Compound  Space group  Method  Remark  Average electron effective mass [m_0]
monoclinic ordered Sc3Ta0.5Nb0.5O7  #5  DFT (r2SCAN)  -  1.79
orthorhombic Li9Bi2Sb  #71  DFT (r2SCAN)  doubtful  0.34